Calculated properties

| Compound | Space group | Case | Functional | Remark | Result | lab value |
|---|---|---|---|---|---|---|
| rubidium hexafluorotungstate(V) | R-3, rhombohedral | - | LDA | doubtful: it includes the strain energy of another functional's geometry | enthalpy of formation -2.90 eV/atom | RbWF6 (phase not stated): formation enthalpy = -2236 kJ/mol (single crystal) |
| ZnHgSe₂ | Cm, monoclinic | - | PET-MAD-S 1.6 (machine-learned potential) | - | lowest optical phonon frequency at Γ (imaginary shown as negative) 20.55 1/cm | - |
| TaHfCN | Pmma, orthorhombic | - | WC | doubtful: it includes the strain energy of another functional's geometry | enthalpy of formation -1.06 eV/atom | - |
| MgCaRb₂Sb₂ | P-4m2, tetragonal | - | r²SCANh | - | calculated bandgap energy 2.04 eV | - |
| η-manganese(II) nitride | - | ε_biax = +3% in the (001) plane | r2SCAN | doubtful: two programs disagree under PBEsol | unit-cell parameter c 11.96 Å; strain perpendicular to the (001) plane -0.813 % | unstrained Mn3N2 (tetragonal, I4/mmm): a = 2.974, c = 12.126 Å |
| ScLaNa₂SeS₃ | Pm, monoclinic | - | r2SCAN | - | directional harmonic mean hole mass ⟨1/mh*⟩⁻¹ 0.678 mₑ | - |
| Sn₄Se₅ | I4/m, tetragonal | - | HSE06 | - | enthalpy of formation -0.34 eV/atom | - |
| Bi₂MgTe₄ | R-3m, rhombohedral | +1.2% [0001]/[1-100] shear strain | SevenNet-l3i5+D3(BJ) (machine-learned potential) | - | lowest optical phonon frequency at Γ (imaginary shown as negative) 31.20 1/cm | - |
| Ti₂Zr₂C₃ | R-3m, rhombohedral | - | PBEsol | - | average DOS within approximately ±0.2 eV of the Fermi level 0.623 states/eV per atom; isotropic shear modulus μ (Hill approximation) 73.20 GPa; modulus of elasticity (Hill average) 191.7 GPa; C11 374.6 GPa; C12 112.9 GPa; C13 89.77 GPa | - |
| GaCoRuGe | F-43m, cubic | - | PBEsol | - | C44 45.12 GPa; ħω_p (directional average) 4.317 eV; bulk resistivity × MFP, directional mean 16.69 10⁻¹⁶ Ω m²; ν (Hill average) 0.382; isotropic aggregate VP 5.341 km s⁻¹; transverse sound velocity vt of the polycrystalline aggregate 2.335 km s⁻¹ | - |
| Sr2N2Cl | C2/c | -2% biaxial strain in the (001) plane | r²SCAN+rVV10 | - | average DOS within approximately ±0.2 eV of the Fermi level 0.419 states/eV per atom; elastic strain energy 5.042 meV atom⁻¹; average of the two in-plane principal stresses (tension taken as positive) -2.189 GPa | - |
| AlGaN₂ | R-3m, rhombohedral | under 1.5 GPa | r2SCAN | - | lattice parameter a 2.916 Å; unit-cell parameter c 14.29 Å; density ρ 5.902 g cm⁻³; mean nearest-neighbour distance 2.048 Å; min. N–1NN distance 2.033 Å; distance from nitrogen to the furthest atom in its first coordination sphere 2.093 Å | - |
| CuZnV₂ | P4mm, tetragonal | lattice fixed to that of V₂AuCu | PBEsol | - | average DOS within approximately ±0.2 eV of the Fermi level 1.020 states/eV per atom; mean magnitude of the group velocity on the Fermi surface 3.205 10⁵ m/s; ħω_p (directional average) 4.869 eV; free-carrier plasma energy in the ab plane 5.529 eV; Drude plasma energy ħω_p along the c axis 3.162 eV; bulk resistivity × MFP, directional mean 7.742 10⁻¹⁶ Ω m² | - |
| CoNb₂ | I4/mmm, tetragonal | - | PBEsol | without LO-TO splitting | top zone-centre optical mode 221 1/cm | - |
| ZrNiF₆ | R-3, rhombohedral | - | PBEsol | without LO-TO splitting | top zone-centre optical mode 656 1/cm | - |
| HfPtNiGa | P-6m2 | - | HSE06 | without LO-TO splitting | top zone-centre optical mode 238 1/cm | - |
| CdTl₂GeS₄ | I-42m, tetragonal | - | PBEsol | - | C13 18.55 GPa; C33 94.20 GPa; C44 8.29 GPa; ν (Hill average) 0.335; isotropic aggregate VP 2.823 km s⁻¹; transverse sound velocity vt of the polycrystalline aggregate 1.407 km s⁻¹ | - |
| TaPd2Ni | P4/mmm | -1.2% biaxial strain in the (001) plane | HSE03 | - | lowest optical phonon frequency at Γ (imaginary shown as negative) 105.3 1/cm | - |
| Cu₂PtHf | P4/mmm, tetragonal | - | r2SCAN | - | enthalpy of formation -0.35 eV/atom | - |
| Rh2Ga2Sn | P-3m1 | - | HSE06 | - | bulk modulus K 152 GPa | - |
| Ag4Br2I3Cl3 | Cm | - | rVV10 | - | isotropic aggregate VP 2.493 km s⁻¹; transverse sound velocity vt of the polycrystalline aggregate 1.173 km s⁻¹; Debye temperature (elastic) 127.7 K | - |
| TaLaN₂Te | P4mm, tetragonal | - | vdW-DF-cx | - | average volume per atom 20.4 Å³/atom | - |
| CdSnGeZnO₄ | Pm, monoclinic | - | PBEsol | doubtful | static relative permittivity 22.4 | - |
| M'-lutetium tantalate | - | (100) in-plane biaxial strain of +2.4%, no out-of-plane cell relaxation | PBEsol | - | calculated bandgap energy 4.12 eV | - |